First-principles data

## ZrTa2Nb3 in P4/mmm
PBEsol results
lowest optical phonon at the zone centre (negative if imaginary): 52.19 cm⁻¹

## Cu2Sb3 in R-3c
SevenNet-0 (machine-learned potential) results
lowest optical phonon at the zone centre (negative if imaginary): -51.16 cm⁻¹

## BaSn5Te6 in C2/m
PBEsol results
lowest optical phonon at the zone centre (negative if imaginary): 22.44 cm⁻¹

## Fe3Ta2Zr in P4/mmm
SevenNet-l3i5 (machine-learned potential) results
lowest optical phonon at the zone centre (negative if imaginary): 56.13 cm⁻¹

## CsNaZnS2 in C2/c
PET-OMAD-S (machine-learned potential) results
lowest optical phonon at the zone centre (negative if imaginary): 30.00 cm⁻¹

## VRuIrGa in F-43m
PBEsol results
lowest optical phonon at the zone centre (negative if imaginary): 179.4 cm⁻¹

## Fr5HF4 in I4/m
PET-MAD-S 1.6 (machine-learned potential) results
lowest optical phonon at the zone centre (negative if imaginary): 26.17 cm⁻¹

## CuAgCo2 in R3m
PBEsol results
lowest optical phonon at the zone centre (negative if imaginary): 66.48 cm⁻¹

## Ag5PdBa6 in Cmmm
MACE-MPA-0 (machine-learned potential) results
lowest optical phonon at the zone centre (negative if imaginary): 30.00 cm⁻¹

## Al2WO6 in P-31m
PET-OMAD-S (machine-learned potential) results
lowest optical phonon at the zone centre (negative if imaginary): 256.5 cm⁻¹

## ZnCaBa in C2/m
PET-MAD-S 1.6 (machine-learned potential) results
lowest optical phonon at the zone centre (negative if imaginary): 51.35 cm⁻¹

## Cu2PdPt in Fm-3m
EAM (force field) results
lowest optical phonon at the zone centre (negative if imaginary): 136.9 cm⁻¹